With r2SCAN+rVV10, we obtain for a ferroelectric o-phase (Pca21) HfO₂ (111) layer between two grounded Ru (0001) contacts (6 cation planes thick, hcp Ru strained to fit the film, abrupt single-domain model, polarization counted from cubic fluorite, polarized from bottom to top, with one O vacancy just above cation plane 4 from the bottom (by its place in the cubic fluorite), on a site that is fourfold in the bulk, one per 45 Å², neutral cell) (remark: not checked against measurements) a d(vacancy–nearest O) after relaxation of 2.43 angstrom and a d(vacancy–nearest Hf) after relaxation of 2.11 angstrom.